Calculated properties

Calculations on Zn2SSe (No. 160) with HSE06@PBE yield a calculated Eg of 2.38 eV. Calculations on MgZnSc4Se8 (F-43m) with PBE0 yield a calculated Eg of 2.15 eV. Calculations on CaLaPd4Ge4 (No. 12) (+3% axial strain in the [010] direction) with GGA-PBE yield a calculated Eg of 0.00 eV. With GGA-PBE, we obtain for InGa3Al2Sb6 (No. 8) (uniaxially strained by -2.4% along [010], zero transverse strain) a calculated Eg of 0.35 eV.